First-principles data

Crystal & Symmetry & System & Method & Remark & Static k value \\
\hline
ordered Sc$_{0.5}$Al$_{0.25}$Ga$_{0.25}$N & R3m & - & r2SCAN & - & 42.1 \\
Al3PO7 & R3m & - & r2SCAN+D4 & - & 7.0 \\
Zn$_3$TeS$_2$ & I2$_1$2$_1$2$_1$ & +3% biaxial strain in the (001) plane & PBEsol & doubtful & 18.8 \\
TiSi$_4$C$_5$ & I-4 & +3.6% biaxial strain in the (001) plane, other dimensions held & PBEsol & - & 14.8 \\